DFT results

- C8H6Cl2LiN2O5 (P-1): r2SCAN+rVV10 shifted to the HSE06 gap calculated optical absorption onset relative to E_g 0.01 eV, photon energy at which the direct absorption coefficient reaches 10 μm⁻¹ 1.26 eV, direct absorption coefficient at 589 nm 0.00 per μm, ideal PCE at 0.5 μm absorber thickness (direct transitions only) 12.4 %
- trigonal Gd2GeAt2 (P-3m1): r2SCAN+rVV10 shifted to the HSE06 gap calculated optical absorption onset relative to E_g 0.41 eV, photon energy at which the direct absorption coefficient reaches 10 μm⁻¹ 0.94 eV, direct absorption coefficient at 589 nm 21 per μm, ideal PCE at 0.5 μm absorber thickness (direct transitions only) 10.7 %
- rhombohedral Cu4BaP10 (R3m): r2SCAN shifted to the HSE06 gap calculated optical absorption onset relative to E_g 0.27 eV, photon energy at which the direct absorption coefficient reaches 10 μm⁻¹ 2.43 eV, direct absorption coefficient at 589 nm 5.7 per μm, ideal PCE at 0.5 μm absorber thickness (direct transitions only) 18.3 %
- monoclinic YCsP2Se7 (C2): r2SCAN+rVV10 shifted to the HSE06 gap calculated optical absorption onset relative to E_g 0.36 eV, photon energy at which the direct absorption coefficient reaches 10 μm⁻¹ 2.88 eV, direct absorption coefficient at 589 nm 0.00 per μm, ideal PCE at 0.5 μm absorber thickness (direct transitions only) 12.1 %
- orthorhombic TiAu2Cs2Te4 (C222): r2SCAN+rVV10 shifted to the HSE06 gap calculated optical absorption onset relative to E_g 0.59 eV, photon energy at which the direct absorption coefficient reaches 10 μm⁻¹ 2.10 eV, direct absorption coefficient at 589 nm 10 per μm, ideal PCE at 0.5 μm absorber thickness (direct transitions only) 15.5 %
- orthorhombic PdAg2Br2Cl2 (Cmce): r2SCAN+rVV10 shifted to the HSE06 gap calculated optical absorption onset relative to E_g 0.22 eV, photon energy at which the direct absorption coefficient reaches 10 μm⁻¹ 3.04 eV, direct absorption coefficient at 589 nm 0.17 per μm, ideal PCE at 0.5 μm absorber thickness (direct transitions only) 16.8 %
- rhombohedral Ni2HgTeO6 (R3): r2SCAN+U shifted to the HSE06 gap calculated optical absorption onset relative to E_g 0.52 eV, photon energy at which the direct absorption coefficient reaches 10 μm⁻¹ 3.89 eV, direct absorption coefficient at 589 nm 0.00 per μm, ideal PCE at 0.5 μm absorber thickness (direct transitions only) 8.3 %
- triclinic C13H9N3O6S4 (P-1): r2SCAN+rVV10 shifted to the HSE06 gap calculated optical absorption onset relative to E_g 0.02 eV, photon energy at which the direct absorption coefficient reaches 10 μm⁻¹ 1.03 eV, direct absorption coefficient at 589 nm 0.00 per μm, ideal PCE at 0.5 μm absorber thickness (direct transitions only) 15.9 %
- monoclinic U2LaRb3Se6 (C2/m): r2SCAN+rVV10 shifted to the HSE06 gap calculated optical absorption onset relative to E_g 0.00 eV, photon energy at which the direct absorption coefficient reaches 10 μm⁻¹ 1.27 eV, direct absorption coefficient at 589 nm 7.5 per μm, ideal PCE at 0.5 μm absorber thickness (direct transitions only) 31.5 %
- orthorhombic ZnCaP14 (Pnma): r2SCAN shifted to the HSE06 gap calculated optical absorption onset relative to E_g 0.25 eV, photon energy at which the direct absorption coefficient reaches 10 μm⁻¹ 2.59 eV, direct absorption coefficient at 589 nm 0.67 per μm, ideal PCE at 0.5 μm absorber thickness (direct transitions only) 17.4 %
- tetragonal K2GeBr2Cl2 (I4/mmm): r2SCAN+rVV10 shifted to the HSE06 gap calculated optical absorption onset relative to E_g 0.00 eV, photon energy at which the direct absorption coefficient reaches 10 μm⁻¹ 2.04 eV, direct absorption coefficient at 589 nm 11 per μm, ideal PCE at 0.5 μm absorber thickness (direct transitions only) 24.3 %
- CsHgAuSe2 (Cmme): r2SCAN+rVV10 shifted to the HSE06 gap calculated optical absorption onset relative to E_g 0.31 eV, photon energy at which the direct absorption coefficient reaches 10 μm⁻¹ 2.83 eV, direct absorption coefficient at 589 nm 0.00 per μm, ideal PCE at 0.5 μm absorber thickness (direct transitions only) 12.8 %
- tetragonal Ca4AsS2Br (I4/mmm): r2SCAN+rVV10 shifted to the HSE06 gap calculated optical absorption onset relative to E_g 0.11 eV, photon energy at which the direct absorption coefficient reaches 10 μm⁻¹ 2.87 eV, direct absorption coefficient at 589 nm 0.00 per μm, ideal PCE at 0.5 μm absorber thickness (direct transitions only) 16.4 %
- triclinic OsAg2BaCl8 (P-1): r2SCAN+rVV10 shifted to the HSE06 gap calculated optical absorption onset relative to E_g 0.05 eV, photon energy at which the direct absorption coefficient reaches 10 μm⁻¹ 1.60 eV, direct absorption coefficient at 589 nm 21 per μm, ideal PCE at 0.5 μm absorber thickness (direct transitions only) 26.3 %
- monoclinic PaMg2Tl3Se6 (C2/m): r2SCAN+rVV10 shifted to the HSE06 gap calculated optical absorption onset relative to E_g 0.81 eV, photon energy at which the direct absorption coefficient reaches 10 μm⁻¹ 2.88 eV, direct absorption coefficient at 589 nm 0.00 per μm, ideal PCE at 0.5 μm absorber thickness (direct transitions only) 8.5 %
- monoclinic TiCrAgS4 (P2/m): r2SCAN shifted to the HSE06 gap calculated optical absorption onset relative to E_g 0.01 eV, photon energy at which the direct absorption coefficient reaches 10 μm⁻¹ 1.45 eV, direct absorption coefficient at 589 nm 32 per μm, ideal PCE at 0.5 μm absorber thickness (direct transitions only) 30.9 %